First-principles data

CCSD(T) with measured sublimation enthalpies run on deposition reaction MoCl5 + 5 SiH(CH3)3 → Mo + 5 SiCl(CH3)3 + 5/2 H2 (solid Mo, all other species gaseous) finished: ΔH_r at 298 K = -6.18 eV